interstitial H near the interface of amorphous Al2O3 on SnO(001), 5.3 Å into the SnO from interface 2, bonded to 1 O at charge +1, bonded to 2 Sn at charge -1 by HSE06+D3(BJ) (remark: one site in one model; a metastable level; this method missed its lab check; includes rebonding) -> mass-weighted displacement ΔQ between the charge states (0/-1) 7.0 amu^½ Å